Calculated properties

Q: What does DD-PBE0 on HSE06 geometries give for the (F(C) + As(Si)) complex in 4H-SiC (4H polytype, charge +1, spin 1/2, on the hexagonal site of Si and the quasi-cubic site of C, about C1 symmetry, nucleus: Si with 3 C at 1.86 to 1.88 Å, with the most spin) (remark: the isotropic part lacks core polarization)?
A: The ²⁹Si Fermi contact term is -376 MHz and the ²⁹Si anisotropic hyperfine parameter b (with A∥ = a + 2b) is -57.7 MHz.